{"compound": "BaBiTeS₂", "space_group": "P2₁/c, #14", "method": "r2SCAN+rVV10", "net magnetic moment [μB per atom]": 0.00}
{"compound": "Ba₄As₂O", "space_group": "I4mm, #107", "method": "r2SCAN+rVV10", "net magnetic moment [μB per atom]": 0.00}
{"compound": "Sc4Co2Cd2In3", "space_group": "P2/m", "method": "r2SCAN", "remark": "the magnetic order is undecided", "net magnetic moment [μB per atom]": 0.00}
{"compound": "Be₂SiC₂", "space_group": "P6₃mc, #186", "method": "PBE", "net magnetic moment [μB per atom]": 0.00}